Calculated properties

cyclo[C(C(CH2)2)CH(O)CHC(C)CHCH]_ad → cyclo[C(C(CH)(CH2))CH(O)CHC(C)CHCH]_ad + H_ad on the (0001) surface of Ru was studied in RPBE//rev-vdW-DF2, where its ETS − EIS, with the adsorbed reactant as initial state equals 1.00 eV. SiH2Br(ads) → SiH2(ads) + Br(ads) on the Mo(321) surface was studied in r²SCAN+rVV10//rev-vdW-DF2 (remark: the same calculation in rev-vdW-DF2 missed its lab check), where its ETS − EIS, with the adsorbed reactant as initial state equals 0.12 eV. Within RPBE//rev-vdW-DF2, BO* → B* + O* on Ir(211) (remark: the barrier may be too low, as DFT didn't follow the whole path) is found to have an ETS − EIS, with the adsorbed reactant as initial state of 1.53 eV. the reaction CO* → C* + O* on Ru/Si-terminated CsCl-type RuSi(110) was studied in optB88-vdW//rev-vdW-DF2 (remark: the same calculation in rev-vdW-DF2 missed its lab check; a much lower path may exist), where its ETS − EIS, with the adsorbed reactant as initial state equals 2.78 eV and its apparent activation energy relative to the gas-phase reactant equals 1.06 eV.